Simulation summary

The etch step (*Si)2CCl2 + HCl(g) → (*Si)CHCl2 + *SiCl (HCl breaking the C-Si back bond; once the site has reacted with 1 Cl2; C in place of the reacting Si atom) on Cl/Si(100)-(2×1) with Cl-Si-Si-Cl dimers (1.18 nm² slab model) was studied in r2SCAN+rVV10 (remark: includes the strain of a crowded layer), where its change in surface-normal dipole per cell at the TS vs. the pre-reaction surface (outward positive) equals -0.05 e Å, its Hirshfeld partial charge on the reacting silicon in the transition state equals 0.12 e, its Hirshfeld partial charge on the reacting carbon in the transition state equals -0.08 e, its Hirshfeld partial charge on the reacting chlorine in the transition state equals -0.12 e, its Hirshfeld partial charge on the reacting hydrogen in the transition state equals 0.01 e and its outward supercell dipole with surface-bound products minus that of the starting surface equals -0.02 e Å.
Within r2SCAN+rVV10, the etch step (*O)2SiF2 + NH3(g) → (*O)SiF2(NH2) + *OH (NH3 breaking the Si-O back bond; once the site has reacted with 1 HF) on a-SiO2 surface with OH coverage of 4.1 nm⁻² (central Si with r(Si–F) = 1.57, 1.58 Å and r(Si–O) = 1.59, 1.61 Å before reaction, scissile bond 1.59 Å, A_cell = 1.45 nm²) (remark: one patch of a glass that a learned potential made; one site of one small amorphous model; other bonds change too; the surface is metastable, as it has a lower form) is found to have an outward supercell dipole with surface-bound products minus that of the starting surface of 0.11 e Å.
The etch step (*Ge)SiCl3 → *GeCl + SiCl2(g) (SiCl2 leaving; once the site has reacted with 2 HCl) on Si0.5Ge0.5(100)-(2×1):Cl (one Cl per dimer atom) (starting coordination of the Si site: 3 Cl at 2.03, 2.03, 2.04 Å + 1 Ge at 2.43 Å, scissile bonds 2.03 and 2.43 Å, A_cell = 1.22 nm²) was studied in r2SCAN+rVV10 (remark: includes the strain of a crowded layer; may include the relief of strain in an etched pit; one random arrangement of the alloy), where its post-reaction outward dipole of the simulation cell minus that of the pre-reaction surface (any gas-phase product excluded) equals -0.06 e Å.
Within r2SCAN+rVV10, the etch step (*N)2(*NH)SiF + HF(g) → (*N)(*NH)SiF2 + *NH (HF breaking the Si-N back bond (to *N)) on β-Si3N4(0001) with 6.0 × 10¹⁴ OH/cm² and 6.0 × 10¹⁴ NH/cm² (1.50 nm² slab model) (remark: the surface is metastable, as it has a lower form) is found to have an outward supercell dipole with surface-bound products minus that of the starting surface of 0.26 e Å.